Calculated properties

Task: estimate the r²SCAN result for Ta₅Nb₆Pt (Immm, #71).
Answer: plasma energy ħω_p 5.61 eV, square root of the mean-square Fermi velocity 4.81 ×10⁵ m/s, ρλ 8.13 ×10⁻¹⁶ Ω m², ωp,min 5.06 eV, largest principal plasma frequency 6.51 eV and product of resistivity and electron mean free path along the most favourable axis 6.41 ×10⁻¹⁶ Ω m²